* K2GaYO4 (space group P2/m): HSE cell volume per atom 14.1 Å³/atom
* Mg2Rh3In (space group Cmmm): PET-OMat-S (machine-learned potential) formation energy -0.49 eV/atom
* Sc4HfNbCo6 (space group I4/mmm): vdW-DF2 (remark: doubtful: it includes the strain energy of another functional's geometry) formation energy -0.41 eV/atom
* SrH2CaO2BrCl (space group Cm): GGA-PBEsol formation energy -2.14 eV/atom
* Cu2CdPbS2Se2 (space group Fmm2): SevenNet-l3i5 (machine-learned potential) cell volume per atom 24.4 Å³/atom
* Rh4Bi4Se3S (space group R3), +1.6% uniaxial strain along [11-20], other dimensions held: GGA-PBEsol strain energy 3.099 meV/atom, σ_uniaxial (tensile > 0) 3.017 GPa
* CuNb3O8 (space group C2/c): HSE (remark: without LO-TO splitting) highest optical phonon frequency at Γ 901 1/cm
* Y2CuGa (space group Fm-3m): HSE formation energy -0.51 eV/atom
* Ga3PAsBi (space group Imm2): GGA-PBEsol formation energy -0.14 eV/atom
* ordered Cs0.75Rb1.25S (space group Pm): GGA-PBEsol lowest zone-center optical phonon frequency (negative if imaginary) 27.37 1/cm, relative permittivity ε_r (electronic contribution, averaged over directions) 3.847, static refractive index n(0) averaged over directions 1.962
* Ca3AlN3 (space group P4/mmm), uniaxial strain ε = +2% along [001]: r²SCAN electronic density of states near the Fermi level (within about 0.2 eV) 0.249 states/eV per atom, strain energy 2.442 meV/atom, σ_uniaxial (tensile > 0) 2.366 GPa
* SrBaO4 (space group C2/m): HSE theoretical energy gap 4.08 eV